First-principles data

Compound	System	Functional	Remark	Result
a-GeSe2	reaction Se-Se + H2 → Se-H + H-Se of one molecule with one Se-Se bond, at one 2.31 Å bond picked for a low transition state and for a low product, with the attacked Se bonded to 1 Se and 1 Ge, and the leaving Se to 1 Se and 1 Ge at an angle of 100° to the bond	transition-state theory on r2SCAN+rVV10	not checked against measurements; a learned potential made the glass; other bonds change too; the highest of 2 saddles; a higher saddle may lie on the way; no tunnelling or back reaction	log10 of the prefactor in s⁻¹ (including the zero-point term, 900 °C) 9.6
hydrogenated amorphous silicon carbonitride (SiCN:H) with 21% H (modelled as Si46N32C26H28)	reaction Si-C + H2 → Si-H + H-C of one molecule with one Si-C bond, at one 2.09 Å bond picked for a low transition state, with the attacked Si bonded to 2 N and 2 C, and the leaving C to 1 H and 3 Si at angles of 101°, 111° and 129° to the bond	transition-state theory on r2SCAN+rVV10	not checked against measurements; the glass is a bond-switching model; other bonds change too; no tunnelling or back reaction	log10 of the prefactor in s⁻¹ (including the zero-point term, 25 °C) 13.3; log10 of the prefactor in s⁻¹ (including the zero-point term, 400 °C) 12.9; log10 of the prefactor in s⁻¹ (including the zero-point term, 900 °C) 12.7
amorphous Si52N56H16 (a model of Si-rich SiN:H at 13 at.% H concentration)	reaction Si-H + H2 → Si-H + H2 of one molecule with one Si-H bond, at one 1.5 Å bond picked for a low transition state, with the attacked Si bonded to 1 H, 1 N and 2 Si, and the leaving H to 1 Si	transition-state theory on r2SCAN+rVV10	not checked against measurements; the glass is a bond-switching model; a higher saddle may lie on the way; no tunnelling or back reaction	log10 of the prefactor in s⁻¹ (including the zero-point term, 25 °C) 14.5; log10 of the rate constant in s⁻¹ (once the molecule is beside the bond, 400 °C) 6.6; log10 of the rate per bond in s⁻¹ (in equilibrium with the gas at 1 bar, 400 °C) -10.9; log10 of the prefactor in s⁻¹ (including the zero-point term, 400 °C) 13.6; log10 of the rate constant in s⁻¹ (once the molecule is beside the bond, 900 °C) 9.3; log10 of the rate per bond in s⁻¹ (in equilibrium with the gas at 1 bar, 900 °C) -3.3
a-Ta2O5	reaction Ta-O + H2S → Ta-SH + H-O of one molecule with one Ta-O bond, at one 2.02 Å bond picked as typical, with the attacked Ta bonded to 6 O, and the leaving O to 2 Ta at an angle of 167° to the bond	transition-state theory on r2SCAN+rVV10	not checked against measurements; a learned potential made the glass; other bonds change too; includes the molecule's move from another atom, where it may react more easily; the attacked bond doesn't fully break; no tunnelling or back reaction	log10 of the prefactor in s⁻¹ (including the zero-point term, 25 °C) 14.5; log10 of the prefactor in s⁻¹ (including the zero-point term, 400 °C) 13.7; log10 of the prefactor in s⁻¹ (including the zero-point term, 900 °C) 13.5
OSG network (SiCOH) of composition Si22C22O33H66 with as many CH3 groups as silicon atoms	reaction Si-CH3 + HBr → Si-Br + CH4 of one molecule with one Si-CH3 bond, at one 1.84 Å bond picked for a low transition state, with the attacked Si bonded to 3 O and 1 C, and the leaving C to 3 H and 1 Si at angles of 111°, 111° and 112° to the bond	transition-state theory on r2SCAN+rVV10	not checked against measurements; the glass is a bond-switching model; no tunnelling or back reaction	log10 of the prefactor in s⁻¹ (including the zero-point term, 25 °C) 11.7; log10 of the rate constant in s⁻¹ (once the molecule is beside the bond, 400 °C) 1.1; log10 of the rate per bond in s⁻¹ (in equilibrium with the gas at 1 bar, 400 °C) -2.8; log10 of the prefactor in s⁻¹ (including the zero-point term, 400 °C) 12.2; log10 of the rate constant in s⁻¹ (once the molecule is beside the bond, 900 °C) 6.0; log10 of the rate per bond in s⁻¹ (in equilibrium with the gas at 1 bar, 900 °C) 0.9
amorphous SiOₓ with x = 1.75 (modelled as Si40O70)	reaction Si-Si + H2 → Si-H + H-Si of one molecule with one Si-Si bond, at one 2.37 Å bond picked for a low transition state and for a low product, with the attacked Si bonded to 3 O and 1 Si, and the leaving Si to 3 O and 1 Si at angles of 107°, 110° and 112° to the bond	transition-state theory on r2SCAN+rVV10	not checked against measurements; the glass is a bond-switching model; other bonds change too; no tunnelling or back reaction	log10 of the prefactor in s⁻¹ (including the zero-point term, 25 °C) 9.9; log10 of the rate constant in s⁻¹ (once the molecule is beside the bond, 400 °C) -8.3; log10 of the rate per bond in s⁻¹ (in equilibrium with the gas at 1 bar, 400 °C) -11.4; log10 of the prefactor in s⁻¹ (including the zero-point term, 400 °C) 9.9; log10 of the rate constant in s⁻¹ (once the molecule is beside the bond, 900 °C) -0.7; log10 of the rate per bond in s⁻¹ (in equilibrium with the gas at 1 bar, 900 °C) -3.8
Si30C10O55H30 model of organosilicate glass (SiCOH) with a methyl-to-silicon ratio of 1:3	reaction Si-O + CH3OH → Si-OCH3 + H-O of one molecule with one Si-O bond, at one 1.63 Å bond picked for a low transition state, with the attacked Si bonded to 4 O, and the leaving O to 2 Si at an angle of 126° to the bond	transition-state theory on r2SCAN+rVV10	not checked against measurements; the glass is a bond-switching model; no tunnelling or back reaction	log10 of the prefactor in s⁻¹ (including the zero-point term, 25 °C) 12.8; log10 of the rate constant in s⁻¹ (once the molecule is beside the bond, 400 °C) 5.5; log10 of the rate per bond in s⁻¹ (in equilibrium with the gas at 1 bar, 400 °C) 2.7; log10 of the prefactor in s⁻¹ (including the zero-point term, 400 °C) 11.8; log10 of the rate constant in s⁻¹ (once the molecule is beside the bond, 900 °C) 7.9; log10 of the rate per bond in s⁻¹ (in equilibrium with the gas at 1 bar, 900 °C) 3.7
a-SrTiO3	reaction Sr-O + H2 → Sr-H + H-O of one molecule with one Sr-O bond, at one 2.48 Å bond picked as typical, with the attacked Sr bonded to 6 O, and the leaving O to 1 Ti and 3 Sr at angles of 99°, 110° and 149° to the bond	transition-state theory on r2SCAN+rVV10	not checked against measurements; a learned potential made the glass; other bonds change too; reducing the cations instead may be far more favourable; the attacked bond doesn't fully break; no tunnelling or back reaction	log10 of the prefactor in s⁻¹ (including the zero-point term, 25 °C) 12.6; log10 of the prefactor in s⁻¹ (including the zero-point term, 400 °C) 12.7; log10 of the prefactor in s⁻¹ (including the zero-point term, 900 °C) 12.7
amorphous SiO2 with one OH group to six Si (modelled as Si36O75H6)	reaction Si-OH + CH3OH → Si-OCH3 + H2O of one molecule with one Si-OH bond, at one 1.61 Å bond picked as typical, with the attacked Si bonded to 4 O, and the leaving O to 1 H and 1 Si at an angle of 127° to the bond	transition-state theory on r2SCAN+rVV10	not checked against measurements; the glass is a bond-switching model; the highest of 2 saddles; a higher saddle may lie on the way; no tunnelling or back reaction	log10 of the prefactor in s⁻¹ (including the zero-point term, 900 °C) 11.4
a-AlN	reaction Al-N + H2S → Al-SH + H-N of one molecule with one Al-N bond, at one 1.81 Å bond picked for a low transition state and for a low product, with the attacked Al bonded to 4 N, and the leaving N to 4 Al at angles of 86°, 109° and 126° to the bond	transition-state theory on r2SCAN+rVV10	not checked against measurements; a learned potential made the glass; other bonds change too; the attacked bond doesn't fully break; no tunnelling or back reaction	log10 of the prefactor in s⁻¹ (including the zero-point term, 25 °C) 14.1; log10 of the prefactor in s⁻¹ (including the zero-point term, 400 °C) 13.6; log10 of the prefactor in s⁻¹ (including the zero-point term, 900 °C) 13.5
amorphous SiOCN with 11% H (modelled as Si40O40N18C10H14)	reaction Si-C + H2S → Si-SH + H-C of one molecule with one Si-C bond, at one 1.86 Å bond picked as typical, with the attacked Si bonded to 2 O, 1 N and 1 C, and the leaving C to 2 H and 2 Si at angles of 109°, 110° and 112° to the bond	transition-state theory on r2SCAN+rVV10	not checked against measurements; the glass is a bond-switching model; no tunnelling or back reaction	log10 of the prefactor in s⁻¹ (including the zero-point term, 25 °C) 11.7; log10 of the rate constant in s⁻¹ (once the molecule is beside the bond, 400 °C) -12.4; log10 of the rate per bond in s⁻¹ (in equilibrium with the gas at 1 bar, 400 °C) -14.7; log10 of the prefactor in s⁻¹ (including the zero-point term, 400 °C) 11.5; log10 of the rate constant in s⁻¹ (once the molecule is beside the bond, 900 °C) -2.3; log10 of the rate per bond in s⁻¹ (in equilibrium with the gas at 1 bar, 900 °C) -6.1